DFT results

ZrTaNi6 [P-6m2]; the bands' velocities (r2SCAN, with PBEsol's spin-orbit correction); r2SCAN plasma frequency 3.04 eV
LiNb3O8 [P21/c]; r²SCAN; largest principal value of the r2SCAN BTE lattice thermal conductivity tensor at 300 K 3.41 W/m·K
ZnZrNb2O8 [P2]; Boltzmann equation in the hybrid HSE06; fractional contribution of the wave-like channel to κ_ph at T = 300 K (BTE, HSE06 force constants) 16.15 %; lattice thermal conductivity anisotropy ratio κ_max/κ_min at 300 K (BTE, HSE06) 2.01; smallest principal value of the HSE06 BTE lattice thermal conductivity tensor at 300 K 2.22 W/m·K; mean relative phonon linewidth at 300 K (BTE, HSE06) 3.11 %; HSE06-BTE ⟨κ_l⟩ at 300 K 3.37 W/m·K; orientation-averaged phonon thermal conductivity at 300 K for a crystallite size of 20 nm, calculated with the HSE06 hybrid functional 2.1 W/m·K
Cd4SeS3 [Pmn21]; QSGW with the vertex; vertex-corrected QSGW band gap 2.55 eV; minimum direct band gap from QSGW with vertex corrections 2.55 eV
La3ScO6 [Ia-3], temperature: 300, mass of: Sc, mass: 88.9; Boltzmann equation in PET-MAD, on a structure that the potential relaxed and DFT didn't, with Sc's mass set to 88.9; MLIP-BTE ⟨κ_l⟩ at 300 K with one element assigned a different mass 2.95 W/m·K; largest eigenvalue of the κ_l tensor at 300 K (Peierls–Boltzmann equation, machine-learned force field, mass of one species rescaled) 2.95 W/m·K; smallest principal value of the MLIP-based BTE lattice thermal conductivity tensor at 300 K with the mass of one element artificially altered 2.95 W/m·K; ratio of maximum to minimum directional lattice thermal conductivity at 300 K from the Boltzmann transport equation with a machine learning potential and a modified atomic mass for one element 1.00; MLIP-BTE mean phonon thermal conductivity κ_ph at 300 K with no isotopic disorder and the atomic mass of one element replaced 2.95 W/m·K; MLIP-BTE average phonon linewidth normalized by frequency at 300 K with mass substitution on one element 4.14 %
SrAl2O4 [P21]; DD-r2SCANH with spin-orbit coupling; excess of the smallest direct bandgap over the fundamental bandgap at the DD-r2SCANH level 0.08 eV
orthorhombic SmAlO3; r²SCAN (remark: with a line 90% as strong at 197 cm⁻¹); phonon frequency ω of the strongest Raman-active mode with 120 < ω < 400 cm⁻¹ 306 1/cm
SrBiFeTiO6 [R3]; r2SCAN+U; G-modulus 66 GPa; E-modulus 167 GPa
Sr3Al2Si2 [Immm]; r²SCAN; r2SCAN plasma frequency 2.34 eV; electrical resistivity of a square nanowire 8 nm wide at 300 K (r2SCAN) 48.7 micro-ohm cm; r2SCAN electron-phonon resistivity at 77 K in the Ziman approximation 7.81 micro-ohm cm; Drude momentum relaxation time at T = 300 K calculated with r²SCAN 16.0 fs; temperature coefficient of resistivity (TCR) due to electron-phonon scattering at 300 K 0.372 % per K; resistivity anisotropy ρ_max/ρ_min (r2SCAN) 16.85
In7Te10 [R32], temperature: 300; GGA-PBEsol; κ_L along the c axis at 300 K from the phonon BTE with PBEsol 0.36 W/m·K
U2V2O11 [P21/c]; r²SCAN; incompressibility 41 GPa
CaSc2O4 [Pnma]; r2SCAN0 (remark: without LO-TO splitting); highest optical phonon frequency at Γ 719 1/cm